Simulation summary

Formula	Symmetry	System	Method	Remark	Reciprocal of the direction-averaged inverse hole effective mass [mₑ]
Li2HgSiTe4	I-42m	-	PBE+D3	-	0.293
ordered Hf0.5Zr0.5O2	P21/m	+1.12% shear strain between [001] and [010]	DFT (PBE)	doubtful	1.601